Computed values

BaCuSeF (P4/nmm), (100) surface, 4.2 Å film; r2SCAN+SOC (remark: doubtful: it includes the strain energy of another functional's geometry); specific surface energy 0.55 J m-2
BaPbZr2O6 (R3); r2SCANh; calculated band-gap energy 4.29 eV
Sr2MgSb2 (Cmc2_1), (100) facet, 4.7 Å film; HSE; calculated band-gap energy 1.00 eV
Mg2CuInS4 (I-42m), (100) surface, 11.2 Å film; r2SCAN+D4; electron affinity 3.58 eV
RbCuMnTeS (C222_1); LDA (remark: not the ground state); calculated band-gap energy 0.22 eV
Sc4Pd2Al (R-3m), (0001) facet, 14.7 Å film; rev-vdW-DF2 (remark: doubtful: it includes the strain energy of another functional's geometry); specific surface energy 1.06 J m-2
Zn2Pt19Ag15 (Cm), middle pair; r2SCAN+SOC (remark: doubtful: it includes the strain energy of another functional's geometry); pair binding energy (negative = bound) -0.135 eV
Hg2Zn3Se3STe (Pm); Stillinger-Weber (force field); S-wave velocity of the polycrystalline material 2.045 km/s; elastic Debye temperature θD 232.3 K
YZrAs (P4/nmm); MS0; electronic density of states near the Fermi level (within about 0.2 eV) 0.849 states/eV per atom
Cr3Fe (R-3m); GGA-PBEsol; lowest zone-center optical phonon frequency (negative if imaginary) 142.9 1/cm
TiSi6C7 (Imm2); PET-MAD-S 1.6 (machine-learned potential); ΔEf -0.30 eV/atom
VFe4Ga3 (I4/mmm); GGA-PBEsol; lattice constant a 4.014 Å; c lattice constant 11.33 Å
IrSnSe (P2_1/c); LDA (remark: doubtful: it includes the strain energy of another functional's geometry); ΔEf -0.32 eV/atom
Sc2MnRh3 (Cmmm), (010) facet, 13.1 Å film; PBEsol+DMFT; largest screened d-shell local moment in the paramagnetic phase 3.859 μB; largest instantaneous d-electron local moment 3.976 μB
AgAlS2 (silver aluminum disulfide) (P3m1); LDA; onset of the high-absorption region (α ≥ 10/μm) 2.562 eV; reflectance at 589 nm 29.76 %; optical constant n at 589 nm 3.397; k at 589 nm 0.114; optical constant n at 193 nm 2.398; k at 193 nm 2.181; vs expt.: AgAlS2 (chalcopyrite, I-42d): refractive index 2.3
Mg3Pt12Ag (P4/mmm), substitutional Zn on the Mg site (ZnMg) (site 1 of 2), 1 in 6; r²SCAN; substitution energy 1.04 eV